CoNi$_{5}$ in P-62m, no. 189 by r2SCAN => volume 10.5 Å³ per atom
Cr$_{2}$GaC in C2/m, no. 12 by PET-OMat-S (machine-learned potential) => volume 11.3 Å³ per atom